Simulation summary

| Crystal | Space group | System | Method | Remark | Result | experiment |
|---|---|---|---|---|---|---|
| WAlS3O | P-1, triclinic | - | PBEsol | - | S-wave velocity of the polycrystalline material 2.923 km/s; Debye temperature from elastic wave velocities 371.4 K | - |
| NbMo | Amm2 | - | SevenNet-0 (machine-learned potential) | - | bulk modulus B0 219 GPa | - |
| TaNb7 | P4/mmm, tetragonal | constrained to the TaW7 lattice | PBEsol | without LO-TO splitting | ω_max(Γ) 256 cm-1 | - |
| chalcopyrite CdGeP2 | - | - | PET-MAD-S 1.6 (machine-learned potential) | without LO-TO splitting | ω_max(Γ) 374 cm-1 | - |
| WC-type TaC | P-6m2 | +2.25% shear strain between [11-20] and [1-100] | PBEsol | - | N(E) within ~0.2 eV of EF 0.812 states/eV per atom; average band velocity magnitude at EF 3.743 10⁵ m/s; strain energy Es 3.150 meV/atom; tangential stress 3.936 GPa | - |
| NaAg2ScCl6 | R3 | - | PBEsol | - | εs 10.0 | - |
| Mg2GeO4 | Imma, orthorhombic | - | r2SCAN+D3(BJ)-ATM | - | calculated VBM–CBM gap 3.86 eV | Mg2GeO4 (spinel, Fd-3m): optical gap 5.1 eV (film, spectroscopic ellipsometry) |
| LaScIn2N4 | C2/m, monoclinic | - | PBEsol | - | frequency of the lowest Γ-point optical mode (negative values denote imaginary frequencies) 98.27 cm-1; ⟨ε∞⟩ 9.874; directionally averaged long-wavelength refractive index 3.142 | - |
| Al3NPAs | P3m1, trigonal | at a pressure of 4 GPa | HSE06 | - | cell volume per atom 16.9 Å^3/atom | - |
| SrRu2O6 | P-31m, trigonal | +1.6% biaxial (10-10) strain at constant perpendicular cell length | r²SCAN | - | frequency of the lowest Γ-point optical mode (negative values denote imaginary frequencies) 105.3 cm-1 | - |
| Sr2LuAsO6 | Fm-3m | - | PBEsol | - | calculated VBM–CBM gap 3.52 eV | - |
| Hf2ZrInC | P4/mmm, tetragonal | - | SG4 | - | cell volume per atom 18.1 Å^3/atom | - |